{"formula": "Fe2MnSi", "sg": "P42/mmc", "case": "(112) surface", "xc": "RPBE", "adsorption energy of N by RPBE [eV]": -0.75}
{"formula": "orthorhombic Sc4Bi3Te", "sg": "No. 65", "xc": "RPBE", "adsorption energy of N by RPBE [eV]": 0.04}
{"formula": "(0001) hexagonal Zr2Os3Ga surface", "sg": "No. 194", "case": "slab: large", "xc": "RPBE", "adsorption energy of N by RPBE [eV]": -0.85, "adsorption energy of O by RPBE [eV]": -1.33, "adsorption energy of N less that of O by RPBE [eV]": 0.47}
{"formula": "hexagonal ZrWGe4", "sg": "No. 181", "case": "slab: large", "xc": "RPBE", "adsorption energy of N by RPBE [eV]": -0.72}
{"formula": "Sc2AsS", "sg": "R-3m", "case": "(10-14) surface", "xc": "RPBE", "adsorption energy of N by RPBE [eV]": 0.84}
{"formula": "(102) orthorhombic HfMoCo2Si2 surface", "sg": "No. 26", "xc": "RPBE", "adsorption energy of N by RPBE [eV]": -0.93}
{"formula": "Mn3Fe8Si5", "sg": "Pm-3m", "case": "(110) surface", "xc": "RPBE", "adsorption energy of N by RPBE [eV]": -1.03}
{"formula": "MoFeP", "sg": "P4/nmm", "case": "(111) surface", "xc": "RPBE", "adsorption energy of N by RPBE [eV]": -1.08}
{"formula": "(11-22) hexagonal Ta2Co3Ga surface", "sg": "No. 194", "xc": "RPBE", "adsorption energy of N by RPBE [eV]": -1.88}
{"formula": "(001) orthorhombic La12AlGe8Si3 surface", "sg": "No. 38", "xc": "RPBE", "adsorption energy of N by RPBE [eV]": -1.16}
{"formula": "(101) orthorhombic YCoAl surface", "sg": "No. 62", "xc": "RPBE", "adsorption energy of N by RPBE [eV]": -1.30}
{"formula": "(001) orthorhombic ordered YGe0.75Si0.25 surface", "sg": "No. 25", "xc": "RPBE", "adsorption energy of N by RPBE [eV]": -0.27}
{"formula": "tetragonal ZrRu6AlC2", "sg": "No. 123", "xc": "RPBE", "remark": "−0.80 eV on another face", "adsorption energy of N by RPBE [eV]": -1.17}
{"formula": "YIr3B", "sg": "Pc", "case": "(100) surface", "xc": "RPBE", "adsorption energy of N by RPBE [eV]": -0.90}
{"formula": "(100) cubic HoNi4In surface", "sg": "No. 216", "xc": "RPBE", "adsorption energy of N by RPBE [eV]": -0.10}
{"formula": "(110) cubic Sr6PbGeO2 surface", "sg": "No. 225", "xc": "RPBE", "adsorption energy of N by RPBE [eV]": 0.04}
{"formula": "La2Rh2Al", "sg": "C2/c", "case": "(100) surface", "xc": "RPBE", "adsorption energy of N by RPBE [eV]": -1.12}
{"formula": "(001) tetragonal ZnMnSnO4 surface", "sg": "No. 91", "xc": "RPBE", "adsorption energy of N by RPBE [eV]": 1.93}
{"formula": "(101) orthorhombic ZrFeSi surface", "sg": "No. 62", "xc": "RPBE", "adsorption energy of N by RPBE [eV]": -1.98}
{"formula": "(001) tetragonal Cr2NbO3 surface", "sg": "No. 123", "xc": "RPBE", "adsorption energy of N by RPBE [eV]": -1.71}
{"formula": "(101) orthorhombic TiCoSi surface", "sg": "No. 62", "xc": "RPBE", "adsorption energy of N by RPBE [eV]": -1.38}
{"formula": "(013) orthorhombic La2Si3 surface", "sg": "No. 44", "xc": "RPBE", "adsorption energy of N by RPBE [eV]": -0.89}
{"formula": "(100) cubic NiRuP surface", "sg": "No. 216", "xc": "RPBE", "adsorption energy of N by RPBE [eV]": -0.74, "adsorption energy of O by RPBE [eV]": 0.24, "adsorption energy of N less that of O by RPBE [eV]": -0.98}
{"formula": "ZnTiN2", "sg": "Pna21", "xc": "RPBE", "adsorption energy of N by RPBE [eV]": 0.93}